DFT results

| compound | system | functional | remark | zinc-67 quadrupolar coupling C_Q [MHz] |
|---|---|---|---|---|
| InGaZnO4 (amorphous, low density, 5.53 g/cm³) | Zn atom (bonded to 5 O; to 4 O without the defect; 2.99 Å from the defect) at an O vacancy (charge +2; the missing O was bonded to 1 In, 1 Ga and 1 Zn; nearest metals Zn at 2.4 Å, In at 2.5 Å, Ga at 2.7 Å, Zn at 3.0 Å and In at 3.2 Å) | HSE06 on r2SCAN geometries | such values missed their lab check; a learned potential made the glass | -21.4 |